Calculated properties

formula & symmetry & case & experiment & functional & remark & result \\
\hline
CaPdAgSi$_{2}$ & I$\bar{4}$m2 & - & - & DFT (PBEsol) & - & basal-plane ρλ 13.72 10⁻¹⁶ Ω m²; ρλ along the c-axis 9.457 10⁻¹⁶ Ω m²; ν$_{H}$ 0.313; speed of sound (longitudinal, polycrystalline) 5.337 km/s; v$_{t}$ (polycrystal) 2.784 km/s; Θ$_{D}$ (elastic) 355.7 K \\
In$_{3}$Ga & Pm$\bar{3}$m & - & - & PET-OMAD-S (machine-learned potential) & - & lowest optical phonon frequency at Γ (imaginary shown as negative) 49.65 cm^-1 \\
GaAl$_{6}$P$_{6}$As & R3m & - & - & revPBE0 & - & average volume per atom 21.0 Å3/atom \\
K2Na2TiTe4 & C222 & +2% biaxial strain in the (100) plane & - & HISS & - & average volume per atom 43.5 Å3/atom \\
La$_{2}$InAl & Fm$\bar{3}$m & - & - & DFT (PBEsol) & - & average DOS within approximately ±0.2 eV of the Fermi level 0.520 states/eV per atom; average Fermi velocity 3.748 10⁵ m/s; shear modulus (VRH average) 25.16 GPa; Hill-averaged Young's modulus 65.45 GPa; C$_{11}$ 68.34 GPa; C$_{12}$ 47.87 GPa \\
Sb$_{2}$Te$_{2}$O$_{7}$ & C2/m & - & - & MACE-MPA-0 (machine-learned potential) & without LO-TO splitting & highest-frequency Γ mode without LO–TO splitting 676 cm^-1 \\
InGa$_{4}$As$_{5}$ & R3m & - & - & DFT (r2SCAN) & - & a 4.068 angstrom; c 49.97 angstrom; ρ$_{calc}$ 5.345 g/cm³; average nearest-neighbor distance 2.466 angstrom \\
tin dioxide & Ibam & under 6 GPa pressure & SnO2 (tetragonal, P42/mnm) at ambient pressure: band gap 3.54 eV (300 K) & HLE17 & - & computed bandgap 1.44 eV \\
Pb$_{2}$Hg$_{4}$Se$_{3}$S$_{3}$ & P1 & ε$_{biax}$ = +2% in the (001) plane & - & evGW0@r²SCAN & - & computed direct band gap 2.199 eV \\
HfPtZn$_{2}$ & F$\bar{4}$3m & - & - & DFT (r2SCAN) & - & average volume per atom 15.9 Å3/atom \\
YAP (yttrium orthoaluminate) & - & uniaxial [100] strain of +2.4% & unstrained YAlO3 (Pnma): refractive index 1.95 & HSE06+BSE & - & index of refraction n at a wavelength of 589 nm accounting for electron-hole attraction 2.028 \\
Ca$_{3}$SnSe$_{4}$ & P4/mmm & ε$_{biax}$ = -2.4% in the (001) plane & - & rVV10 & - & energy difference ΔE with respect to the unstrained lattice 14.04 meV per atom; ⟨σ$_{∥}$⟩ (tension positive) -3.646 GPa \\